With ωB97X-D3(BJ), we obtain for the reactant complex of the gas-phase protolysis HfCl4 + CH3CH(CH3)OH → Hf(CH3CH(CH3)O)Cl3 + HCl (singlet) a Hf-Cl distance (bond that the reaction breaks) of 2.37 Å, a Hf-Cl Mayer bond order (bond that the reaction breaks) of 1.00, a H-O distance (bond that the reaction breaks) of 0.97 Å, a H-O Mayer bond order (bond that the reaction breaks) of 0.94, a Hf-O distance (bond that the reaction forms) of 2.27 Å and a Hf-O Mayer bond order (bond that the reaction forms) of 0.35.
With ωB97X-D3(BJ), we obtain for the gas-phase ligand exchange HfH3Cl + BH3 → HfH4 + BH2Cl a Hf-Cl distance (reacting bond in the first reactant) of 2.32 Å, a Hf-Cl Mayer bond order (reacting bond in the first reactant) of 1.15, a Hirshfeld charge on the Hf in the first reactant of 0.72 e, a B-H distance (reacting bond in the second reactant) of 1.20 Å, a B-H Mayer bond order (reacting bond in the second reactant) of 0.98 and a Hirshfeld charge on the B in the second reactant of 0.18 e.